DFT results

According to DFT (r2SCAN), the 121Sb Mössbauer spectrum of Ca3SbN (P6_3/mmc, no. 194) has a Sb isomer shift δ (vs. InSb) of 1.55 mm/s, a Sb Mössbauer quadrupole coupling constant e²qQ of -4.07 mm/s, an antimony electric field gradient (Vzz) of 9.28 ×10²¹ V/m² and an electric field gradient asymmetry η at the antimony nucleus of 0.00.